crystal & system & method & remark & log10 k$_{f}$(200 °C) in s⁻¹ & log10 k$_{f}$(300 °C) in s⁻¹ & log10 k$_{f}$(400 °C) in s⁻¹ & 300 °C reverse rate constant per site at unit coverages, log10(k/s⁻¹) \\
\hline
HCOOH* dissociation into HCO* and OH* on F-precovered Mo(110) (7.1 F/nm²) & surface cell area 1.12 nm² & harmonic transition-state theory on optB88-vdW//rev-vdW-DF2 & the same calculation in rev-vdW-DF2 missed its lab check on clean surfaces' barriers; the layer rearranges into a higher form than its reference, and a lower one may exist; the barrier may be too high, as the path starts above the reactants' lowest state & 9.1 & 9.8 & 10.4 & -1.0 \\
elementary step Ru(CH$_{3}$)Cl(CO)$_{3}$* + * → RuCl(CO)$_{3}$* + CH$_{3}$* on Ru(0001) & - & harmonic transition-state theory on optB88-vdW//rev-vdW-DF2 & the same calculation in rev-vdW-DF2 missed its lab check on barriers; no saddle, as the path falls straight to the products & 9.7 & 10.1 & 10.5 & 4.3 \\